DFT results

Within HSE06, Rb$_{4}$RuO$_{4}$ [C2/m] is found to have a minimum distance from Ru to its nearest neighbors of 1.880 Å and a distance from ruthenium to the furthest atom in its first coordination sphere of 1.880 Å.